Computed values

## the 180° domain wall on (110) in polar orthorhombic (Pca21) ZrO2, with the tetragonal pattern reversed and the polar layers in register
DFT (r2SCAN) results
remark: not checked against measurements
γ_DW: 172.3 mJ/m²
domain-wall propagation barrier for one step of the whole wall, O crossing the cation plane: 38.3 mJ/m²
change in polarization across the wall, with oxygen crossing the cation plane: 135.9 μC/cm2

## (010) 180° domain wall in orthorhombic Pca21 HfO2, with the tetragonal pattern reversed and the polar layers shifted by half a cell, at -2% biaxial strain across the polar axis
DFT-PBEsol results
remark: not checked against measurements; a lower form on the path isn't counted
γ_DW: 275.9 mJ/m²
barrier for the whole wall to move one step, with oxygen staying in its cation tetrahedron: 470.4 mJ/m²